Computed values

CsCl-type YCd was studied in r²SCAN, where its real part ε1 of the complex permittivity for 633 nm light equals 1.4 and its dielectric loss factor ε″ at 633 nm wavelength equals 16.
C15 TaCo2 [Fd-3m, No. 227] was studied in r²SCAN, where its real part ε1 of the complex permittivity for 633 nm light equals -2.6 and its dielectric loss factor ε″ at 633 nm wavelength equals 28.
Within r²SCAN, BaAg5Ga2 [Immm, No. 71] is found to have a real part ε1 of the complex permittivity for 633 nm light of -14 and a dielectric loss factor ε″ at 633 nm wavelength of 14.
Within r²SCAN, Sr2Pd3InAs4 [P-4m2, No. 115] is found to have a real part ε1 of the complex permittivity for 633 nm light of 0.88 and a dielectric loss factor ε″ at 633 nm wavelength of 10.
Within r²SCAN, Ni5Al [Cmmm, No. 65] is found to have a real part ε1 of the complex permittivity for 633 nm light of -11 and a dielectric loss factor ε″ at 633 nm wavelength of 23.
YPd8Pt4 [I4/mmm, No. 139] was studied in r²SCAN, where its real part ε1 of the complex permittivity for 633 nm light equals -9.4 and its dielectric loss factor ε″ at 633 nm wavelength equals 19.
Within r²SCAN, MnNi2Rh [I-4m2, No. 119] is found to have a real part ε1 of the complex permittivity for 633 nm light of -8.1 and a dielectric loss factor ε″ at 633 nm wavelength of 34.
Within r²SCAN, BiTi4N2S [P-6m2, No. 187] is found to have a real part ε1 of the complex permittivity for 633 nm light of -2.4 and a dielectric loss factor ε″ at 633 nm wavelength of 18.
HfRhIrIn [I-4m2, No. 119] was studied in r²SCAN, where its real part ε1 of the complex permittivity for 633 nm light equals 9.0 and its dielectric loss factor ε″ at 633 nm wavelength equals 20.
HoRe2 [P63/mmc] was studied in r²SCAN, where its real part ε1 of the complex permittivity for 633 nm light equals -8.0 and its dielectric loss factor ε″ at 633 nm wavelength equals 29.
Within r2SCAN+rVV10, LiZr3Se6 [P-3m1] is found to have a real part ε1 of the complex permittivity for 633 nm light of 15 and a dielectric loss factor ε″ at 633 nm wavelength of 10.
Within r²SCAN, SrAg2Ga3 [Cmcm, No. 63] is found to have a real part ε1 of the complex permittivity for 633 nm light of -2.4 and a dielectric loss factor ε″ at 633 nm wavelength of 30.
CrMn2Fe [P4/mmm, No. 123] was studied in r²SCAN, where its real part ε1 of the complex permittivity for 633 nm light equals 14 and its dielectric loss factor ε″ at 633 nm wavelength equals 22.
CaCo2P2 [P-3m1] was studied in r²SCAN, where its real part ε1 of the complex permittivity for 633 nm light equals -5.0 and its dielectric loss factor ε″ at 633 nm wavelength equals 17.
Y2MgFeC [P4/mmm] was studied in r²SCAN, where its real part ε1 of the complex permittivity for 633 nm light equals 5.6 and its dielectric loss factor ε″ at 633 nm wavelength equals 19.
Within r²SCAN, Sc6CuAs2 [P-62m, No. 189] is found to have a real part ε1 of the complex permittivity for 633 nm light of 0.01 and a dielectric loss factor ε″ at 633 nm wavelength of 13.
BaCaAuTe3 [Cmcm, No. 63] was studied in r2SCAN+rVV10, where its real part ε1 of the complex permittivity for 633 nm light equals 4.5 and its dielectric loss factor ε″ at 633 nm wavelength equals 0.98.
Within r²SCAN, Hf2Rh2Al [Immm, No. 71] is found to have a real part ε1 of the complex permittivity for 633 nm light of -2.8 and a dielectric loss factor ε″ at 633 nm wavelength of 17.
Mg4GaSn3 [Pmm2, No. 25] was studied in r²SCAN, where its real part ε1 of the complex permittivity for 633 nm light equals 7.6 and its dielectric loss factor ε″ at 633 nm wavelength equals 32.
Sr3Ni4Ge4 [Immm, No. 71] was studied in r²SCAN, where its real part ε1 of the complex permittivity for 633 nm light equals -3.5 and its dielectric loss factor ε″ at 633 nm wavelength equals 9.9.
Within r2SCAN+rVV10, BaIn3Bi [I4mm, No. 107] is found to have a real part ε1 of the complex permittivity for 633 nm light of -5.0 and a dielectric loss factor ε″ at 633 nm wavelength of 27.
Within r²SCAN, Sc4Ir5Al [P4/mmm, No. 123] is found to have a real part ε1 of the complex permittivity for 633 nm light of -5.1 and a dielectric loss factor ε″ at 633 nm wavelength of 17.
Within r²SCAN, Sc4AsTe3 [Cmmm, No. 65] is found to have a real part ε1 of the complex permittivity for 633 nm light of 4.2 and a dielectric loss factor ε″ at 633 nm wavelength of 6.1.
CaPdIn2 [Cmcm, No. 63] was studied in r²SCAN, where its real part ε1 of the complex permittivity for 633 nm light equals -3.3 and its dielectric loss factor ε″ at 633 nm wavelength equals 15.
Within r²SCAN, MgTiPd14 [P4/mmm, No. 123] is found to have a real part ε1 of the complex permittivity for 633 nm light of -14 and a dielectric loss factor ε″ at 633 nm wavelength of 27.
Within r²SCAN, SrAg3Al2 [Cmcm, No. 63] is found to have a real part ε1 of the complex permittivity for 633 nm light of -6.9 and a dielectric loss factor ε″ at 633 nm wavelength of 19.
Within r²SCAN, Ca3Ag4Sn2 [C2/m, No. 12] is found to have a real part ε1 of the complex permittivity for 633 nm light of -3.6 and a dielectric loss factor ε″ at 633 nm wavelength of 19.
V2Ru5Ge [Pbam, No. 55] was studied in r²SCAN, where its real part ε1 of the complex permittivity for 633 nm light equals 9.8 and its dielectric loss factor ε″ at 633 nm wavelength equals 51.
Within r²SCAN, L21 Co2MnAl is found to have a real part ε1 of the complex permittivity for 633 nm light of 12 and a dielectric loss factor ε″ at 633 nm wavelength of 16.
Within r²SCAN, SrLaIn2 [Pmmm, No. 47] is found to have a real part ε1 of the complex permittivity for 633 nm light of -5.6 and a dielectric loss factor ε″ at 633 nm wavelength of 19.
Within r²SCAN, Sr3Pd6Ga2 [Im-3m] is found to have a real part ε1 of the complex permittivity for 633 nm light of -5.5 and a dielectric loss factor ε″ at 633 nm wavelength of 13.
TiNbNi [Ima2, No. 46] was studied in r²SCAN, where its real part ε1 of the complex permittivity for 633 nm light equals -10 and its dielectric loss factor ε″ at 633 nm wavelength equals 26.